GaNTi2(10-10) slab (space group P63/mmc), slab thickness = 5.2 Å by DFT (PBEsol) → computed band-gap energy 0.0 eV
InP (space group P63/mmc) by DFT (r2SCAN) → average DOS within approximately ±0.4 eV of the Fermi level 0.302 states/eV per atom
HfMoSi4 (space group P4/mmm) by hybrid DFT (HSE06) → computed band-gap energy 0.0 eV
Br2ClY (space group C2/m), free-standing 2D crystal, 5 layers thick by HSE06+D3(BJ) → computed lowest direct bandgap 5.113 eV
SrAuSbTe3 (space group P21/m), (010) surface, 4.4 Å film by DFT (PBEsol) → VBM depth below vacuum 4.6 eV
PSc2Te2 (space group R-3m) by r2SCAN+SOC (remark: doubtful: it includes the strain energy of another functional's geometry) → enthalpy of formation -1.3 eV/atom
InSbSe (space group Pm), sheet, 4 layers by rVV10 (remark: doubtful: the gap is so narrow that the bands may be crossed or inverted) → computed lowest direct bandgap 0.114 eV
Cd3Se2Te(010) slab (space group Cc), slab thickness = 11.4 Å by r2SCAN+rVV10 → computed lowest direct bandgap 1.498 eV
GaIn5S2Se4 (space group P3m1), neutral v_S (site 2 of 2), 36 atoms per supercell, pure elements as reference by r2SCAN+rVV10 → defect formation enthalpy ΔHf 2.9 eV
AlCaSnZn2 (space group F222) by DFT (r2SCAN) → K0 63 GPa
Sc5Co4Ga (space group P4/mmm), (110) surface, 8.8 Å film by DFT (r2SCAN) → work function Φ 4.0 eV
AuAg4Al (space group Cmmm) by PET-OMat-S (machine-learned potential) → lowest optical phonon frequency at Γ (imaginary shown as negative) 61.85 cm⁻¹
Sc3PdAg2 (space group P4/mmm) by PET-OMat-S (machine-learned potential) (remark: without LO-TO splitting) → highest Γ-point phonon frequency 218 cm⁻¹
C7Hf2Ta2V3 (space group R-3m), Zr_Hf, 16.7% Zr substitution by DFT (r2SCAN) → unit-cell edge length a 3.118 angstrom, c lattice constant 52.82 angstrom, doped-site bond distance d_avg, averaged over the 6 nearest neighbours 2.289 angstrom, lattice volume change on a per-atom basis 0.227 %
plutonium(III) oxysulfide (Pu2O2S) (space group P-3m1), (10-11)-oriented surface, slab thickness = 8.8 Å by DFT (r2SCAN) (remark: doubtful: the cell isn't fully relaxed) → VBM depth below vacuum 2.3 eV
La2PtPdP2 (space group P-6m2), neutral Ar interstitial, 24-atom cell, from the pure elements by DFT (r2SCAN) → defect formation enthalpy ΔHf 5.7 eV